First-principles data

MnBiO4 [Cmmm]
functional: PBEsol+DMFT
largest persistent d-electron local moment in the paramagnet: 3.374 Bohr magnetons
max. instantaneous d moment: 3.551 Bohr magnetons

ZrV2SnSe8 [P2/m]
functional: PBEsol+DMFT
largest persistent d-electron local moment in the paramagnet: 1.443 Bohr magnetons
max. instantaneous d moment: 2.168 Bohr magnetons

Ba2TiNbO6 [Fm-3m], Cd_Ti defect, sublattice concentration 1/4
functional: PBEsol+DMFT
largest persistent d-electron local moment in the paramagnet: 0.134 Bohr magnetons
max. instantaneous d moment: 1.419 Bohr magnetons

CrPd3Au2 [P2/m]
functional: PBEsol+DMFT
largest persistent d-electron local moment in the paramagnet: 4.254 Bohr magnetons
max. instantaneous d moment: 4.352 Bohr magnetons

(101)-oriented Sc3PdGa2 surface [P4/mmm], 12.6 Å thick film
functional: PBEsol+DMFT
largest persistent d-electron local moment in the paramagnet: 0.009 Bohr magnetons
max. instantaneous d moment: 0.762 Bohr magnetons
quasiparticle mass renormalization: 1.001

Ni6Zn2N [P4/mmm], Hg_Zn defect, sublattice concentration 1/8
functional: PBEsol+DMFT
largest persistent d-electron local moment in the paramagnet: 0.235 Bohr magnetons
max. instantaneous d moment: 1.025 Bohr magnetons

Fe3Ge [Pm-3m], Zn_Ge defect, sublattice concentration 1/8
functional: PBEsol+DMFT
largest persistent d-electron local moment in the paramagnet: 1.580 Bohr magnetons
max. instantaneous d moment: 2.211 Bohr magnetons

TiCr2S6 [C2/m]
functional: PBEsol+DMFT
largest persistent d-electron local moment in the paramagnet: 2.530 Bohr magnetons
max. instantaneous d moment: 2.931 Bohr magnetons

MnCo3Al2 [P4/mmm], Hg substituting for Al, 1 in 8
functional: PBEsol+DMFT
largest persistent d-electron local moment in the paramagnet: 3.484 Bohr magnetons
max. instantaneous d moment: 3.656 Bohr magnetons

(001)-oriented CoCu8 surface [I4/mmm], 3.6 Å thick film
functional: PBEsol+DMFT
largest persistent d-electron local moment in the paramagnet: 1.783 Bohr magnetons
max. instantaneous d moment: 1.899 Bohr magnetons
quasiparticle mass renormalization: 2.148

(100)-oriented LaMn2GeSi surface [I4mm], 6.0 Å thick film
functional: PBEsol+DMFT
largest persistent d-electron local moment in the paramagnet: 3.003 Bohr magnetons
max. instantaneous d moment: 3.262 Bohr magnetons

V2CrS4Se2 [P3m1]
functional: PBEsol+DMFT
largest persistent d-electron local moment in the paramagnet: 0.500 Bohr magnetons
max. instantaneous d moment: 2.051 Bohr magnetons

tetragonal AIS, Ti_Ag defect, sublattice concentration 1/8
functional: PBEsol+DMFT
largest persistent d-electron local moment in the paramagnet: 1.858 Bohr magnetons
max. instantaneous d moment: 2.085 Bohr magnetons

NbFeRh6 [P4/mmm]
functional: PBEsol+DMFT
largest persistent d-electron local moment in the paramagnet: 2.716 Bohr magnetons
max. instantaneous d moment: 2.917 Bohr magnetons

Y5Ru2O12 [C2/m]
functional: PBEsol+DMFT
largest persistent d-electron local moment in the paramagnet: 1.858 Bohr magnetons
max. instantaneous d moment: 2.264 Bohr magnetons

Ni2CuAl [I4/mmm]
functional: PBEsol+DMFT
largest persistent d-electron local moment in the paramagnet: 0.023 Bohr magnetons
max. instantaneous d moment: 0.956 Bohr magnetons

(010)-oriented Fe4ZnGa surface [C2/m], 6.0 Å thick film
functional: PBEsol+DMFT
largest persistent d-electron local moment in the paramagnet: 2.368 Bohr magnetons
max. instantaneous d moment: 2.644 Bohr magnetons

RuI3 [P-31m]
functional: PBEsol+DMFT
largest persistent d-electron local moment in the paramagnet: 0.611 Bohr magnetons
max. instantaneous d moment: 1.474 Bohr magnetons
quasiparticle mass renormalization: 1.674

dinickel germanide (Ni2Ge) [P63/mmc], Fe_Ge defect, sublattice concentration 1/12
functional: PBEsol+DMFT
largest persistent d-electron local moment in the paramagnet: 2.598 Bohr magnetons
max. instantaneous d moment: 2.757 Bohr magnetons

Sc2Rh4ZnGa [P4/mmm]
functional: PBEsol+DMFT
largest persistent d-electron local moment in the paramagnet: 0.009 Bohr magnetons
max. instantaneous d moment: 1.142 Bohr magnetons
quasiparticle mass renormalization: 1.061

CrPd5P [P4/mmm], As_P defect, sublattice concentration 1/4
functional: PBEsol+DMFT
largest persistent d-electron local moment in the paramagnet: 4.220 Bohr magnetons
max. instantaneous d moment: 4.329 Bohr magnetons

RuIr3Co [C2/m]
functional: PBEsol+DMFT
largest persistent d-electron local moment in the paramagnet: 0.657 Bohr magnetons
max. instantaneous d moment: 1.608 Bohr magnetons
quasiparticle mass renormalization: 1.473

Na2PbMnBr6 [R3]
functional: PBEsol+DMFT
largest persistent d-electron local moment in the paramagnet: 4.875 Bohr magnetons
max. instantaneous d moment: 4.888 Bohr magnetons

(100)-oriented Ti2ZnSn surface [I4/mmm], 4.0 Å thick film
functional: PBEsol+DMFT
largest persistent d-electron local moment in the paramagnet: 0.824 Bohr magnetons
max. instantaneous d moment: 1.833 Bohr magnetons
quasiparticle mass renormalization: 1.948

FePd6Au5 [Cmmm]
functional: PBEsol+DMFT
largest persistent d-electron local moment in the paramagnet: 2.999 Bohr magnetons
max. instantaneous d moment: 3.093 Bohr magnetons

LaCo4Al [P-6m2]
functional: PBEsol+DMFT
largest persistent d-electron local moment in the paramagnet: 0.905 Bohr magnetons
max. instantaneous d moment: 1.647 Bohr magnetons

ZrNb2CN2 [P-3m1]
functional: PBEsol+DMFT
largest persistent d-electron local moment in the paramagnet: 0.060 Bohr magnetons
max. instantaneous d moment: 1.639 Bohr magnetons

CaLa3Fe4O12 [Pm]
functional: PBEsol+DMFT
largest persistent d-electron local moment in the paramagnet: 4.415 Bohr magnetons
max. instantaneous d moment: 4.482 Bohr magnetons

VSn2PtSe8 [P2/m]
functional: PBEsol+DMFT
largest persistent d-electron local moment in the paramagnet: 1.696 Bohr magnetons
max. instantaneous d moment: 2.256 Bohr magnetons

(110)-oriented Nb5Mn4Ru surface [P4/mmm], 4.3 Å thick film
functional: PBEsol+DMFT
largest persistent d-electron local moment in the paramagnet: 1.153 Bohr magnetons
max. instantaneous d moment: 2.295 Bohr magnetons
quasiparticle mass renormalization: 1.675

Co2Al3 [P-3m1]
functional: PBEsol+DMFT
largest persistent d-electron local moment in the paramagnet: 0.182 Bohr magnetons
max. instantaneous d moment: 1.332 Bohr magnetons
quasiparticle mass renormalization: 1.337

(010)-oriented CoIn2 surface [Fddd], 7.0 Å thick film
functional: PBEsol+DMFT
largest persistent d-electron local moment in the paramagnet: 0.789 Bohr magnetons
max. instantaneous d moment: 1.531 Bohr magnetons
quasiparticle mass renormalization: 1.988